DFT results

* the reaction SiCl2* → SiCl* + Cl* on Co/Si-terminated CoSi(100) precovered with 10.2 O per nm², 1.17 nm² cell: RPBE//rev-vdW-DF2 (remark: the saddle has no imaginary mode on a rigid slab; the surface itself rearranges; counts from the reactant's rearranged layer; may include a further rebuilding of the surface; any barrier to entering the layer is left out; the top lies below the separated reactants or products) Ea,app (from the gas-phase reactant) -1.19 eV
* reaction Ru(cymene)(tmm)* → Ru(cyclo[C(C(CH3)2)CHCHC(CH3)CHCH])(tmm)* + H* on Ru(0001) precovered with 7.5 O per nm², 1.59 nm² cell, cymene: p-cymene, tmm: trimethylenemethane: RPBE//rev-vdW-DF2 (remark: the barrier may be too high, as the path starts above the reactants' lowest state; any barrier to entering the layer is left out) Ea,app (from the gas-phase reactant) 2.83 eV
* the reaction HCHO* → HCO* + H* on Ir(111) precovered with 7.8 Cl per nm², 1.03 nm² cell: r²SCAN+rVV10//rev-vdW-DF2 (remark: the same calculation in rev-vdW-DF2 missed its lab check on clean surfaces' barriers; the layer rearranges into a higher form than its reference, and a lower one may exist; the search may have missed a lower arrangement of the layer; any barrier to entering the layer is left out) Ea,app (from the gas-phase reactant) -0.17 eV
* TiCl4* → TiCl3* + Cl* on H-precovered, Al-terminated Al3Ti(110) (17.1 H/nm²), supercell area of 1.4 nm²: rev-vdW-DF2 (remark: this method missed its lab check on clean surfaces' barriers; the search may have missed a lower arrangement of the layer) Ea,app (from the gas-phase reactant) -1.14 eV
* loss of the ethylcyclopentadienyl ligand from adsorbed Al(CH3CH(CH2)CH3)2(EtCp), giving Al(CH3CH(CH2)CH3)2* and EtCp*, on Al-terminated NiAl(100): r²SCAN+rVV10//rev-vdW-DF2 (remark: the same calculation in rev-vdW-DF2 missed its lab check; the path may not begin at the reactant's pose; further bonds break past the saddle) Ea,app (from the gas-phase reactant) -2.37 eV
* the reaction AlI3* → AlI2* + I* on Al-terminated Al3Ta(110) precovered with 8.6 Cl per nm², 1.4 nm² cell: optB88-vdW//rev-vdW-DF2 (remark: the same calculation in rev-vdW-DF2 missed its lab check on clean surfaces' barriers; the layer has a lower arrangement that the search missed; the surface itself rearranges; counts from the reactant's rearranged layer; may include a further rebuilding of the surface) Ea,app (from the gas-phase reactant) 0.24 eV
* reaction Mo(CH2CHCH2)Cp(CO)2* → Mo(CH2CCH2)Cp(CO)2* + H* on Mo(321) precovered with 1.8 (Cp) per nm², supercell area of 1.67 nm²: optB88-vdW//rev-vdW-DF2 (remark: the same calculation in rev-vdW-DF2 missed its lab check on clean surfaces' barriers) Ea,app (from the gas-phase reactant) -3.60 eV
* reaction Al(EtCp)(CH3)2* → Al(CH3)2* + (EtCp)* on Al/Ru-terminated RuAl(110): r²SCAN+rVV10//rev-vdW-DF2 (remark: the same calculation in rev-vdW-DF2 missed its lab check; the slab's lower magnetic state isn't used; further bonds break past the saddle) Ea,app (from the gas-phase reactant) -3.32 eV